Simulation summary

A (010) slab of AlGaInP$_{3}$ (Imm2) (5.9 Å film) was studied in HSE06@PBE, where its ionization potential (IP) equals 5.75 eV.

A neutral F$_{i}$ center in AsGa$_{3}$Sb$_{2}$ (Imm2) (30-atom cell, from the pure elements) was studied in DFT (PBEsol), where its energy of formation equals -2.04 eV.

Within DFT (PBEsol), O$_{4}$TaV (Pmma) is found to have a ΔH$_{f}$ of -2.51 eV/atom.

Within vdW-DF-cx, a Nb$_{W}$ center in MoSe$_{4}$W (P$\bar{3}$m1) (16.7% Nb) (remark: doubtful) is found to have a net spin magnetisation per cell of 0.106 μB and a maximum site-projected spin moment of 0.022 μB.

Within r2SCAN meta-GGA, a free-standing 2D crystal of B$_{2}$NP is found to have an ionization potential (IP) of 5.03 eV.

Al$_{2}$Ga$_{2}$S$_{3}$Se$_{3}$ (P1) was studied in DFT (PBE), where its a equals 6.703 Å, its b equals 6.721 Å and its unit-cell parameter c equals 7.280 Å.

Within r²SCAN+D3(BJ)-ATM, a sheet of Sn2S3Se (Cm) (2 layers) (remark: doubtful) is found to have an average electron effective mass of 0.37 m_e.

Lu$_{2}$O$_{2}$S (Ima2) was studied in MACE-MPA-0+D3(BJ) (machine-learned potential) (remark: doubtful: the cell and its end members may not have kept one structure), where its mixing energy relative to Lu$_{2}$S$_{3}$ and Lu$_{2}$O$_{3}$ in the R$\bar{3}$c structure equals 92.41 meV atom⁻¹.